the manganese impurity at the asymmetric Σ9 CSL boundary on (111)/(-1-15), tilted about [1-10], in fcc Cu (one solute atom per 1.00 nm²) was studied in DFT (PBEsol) (remark: only its sign in r2SCAN was checked against measurements), where its Rice-Wang change in work of separation per solute atom, solute at its most stable site on either fracture surface (negative if embrittling) equals 0.17 eV.
Within scalar-relativistic r2SCAN, an isolated neutral Ar–Sc atom pair (lowest electronic state found, relative to the separate atoms) (remark: not checked against measurements) is found to have an E_int at R = 1.8 Å of 4.822 eV, an E_int at R = 2 Å of 2.264 eV, an E_int at R = 2.2 Å of 1.118 eV, an E_int at R = 2.4 Å of 0.611 eV, an E_int at R = 2.6 Å of 0.358 eV and an E_int at R = 2.8 Å of 0.228 eV.
rutile TiO2 with 2 Y_Ti and 1 V_O per 8-f.u. cell (lowest arrangement found, (110) film at -2% biaxial strain, space group P1) was studied in r2SCAN+rVV10 (remark: not checked against measurements; for one orientation of the dopants), where its deformation energy vs. the unstressed lattice equals 37.8 meV per formula unit and its average in-plane stress (tensile positive) equals -7.9 GPa.
Within optB88-vdW//r2SCAN+rVV10, the reaction O-H* + SiMe3(NHSiMe3) → O-SiMe3* + SiMe3(NH2) (SiMe3(NHSiMe3) = hexamethyldisilazane) on amorphous SiO2 with 4.1 OH per nm² (1.45 nm² cell) (remark: r2SCAN+rVV10 missed its lab check on barriers; one patch of a glass that a learned potential made; the reference surface relaxed to a lower form; the slab has a lower form) is found to have an energy barrier with respect to the adsorbed state of 0.50 eV, an apparent activation energy relative to the separated reactants of -0.88 eV and a largest barrier from any local minimum along the path of 0.61 eV.
MoO2Cl2 adsorbed on a-HfO2 with a surface OH coverage of 6.7 per nm² (1.19 nm² cell) was studied in ωB97M-V//r2SCAN+rVV10 (remark: not checked against measurements; one patch of a glass that a learned potential made), where its molecular adsorption energy (negative if bound) equals -1.86 eV.
Within scalar-relativistic r2SCAN, an isolated pair of neutral Br and Xe atoms (lowest electronic state found, spin-unrestricted) is found to have a net number of unpaired spins at a separation of 0.3 Å of 3, a net number of unpaired spins at a separation of 0.35 Å of 1, a net number of unpaired spins at a separation of 0.4 Å of 1, a net number of unpaired spins at a separation of 0.45 Å of 1, a net number of unpaired spins at a separation of 0.5 Å of 7 and a net number of unpaired spins at a separation of 0.6 Å of 5.
Sn on In's site with added H near the interface of amorphous Al2O3 on amorphous In3GaZn2O8 (2.4 Å into the amorphous In3GaZn2O8 from interface 1) was studied in hybrid DFT (HSE06) (remark: one site in one model; shallow levels aren't counted), where its Fermi-level-independent charge state in the band gap of amorphous In3GaZn2O8 equals 2 e.
the reaction Al(CH3CH(CH2)CH3)(Cp)* → Al(Cp)* + CH3CH(CH2)CH3* on Al/Sc-terminated Al3Sc(111) was studied in r2SCAN+rVV10//rev-vdW-DF2 (remark: the same calculation in rev-vdW-DF2 missed its lab check), where its activation energy (E_a) relative to the adsorbed reactant state equals 0.65 eV.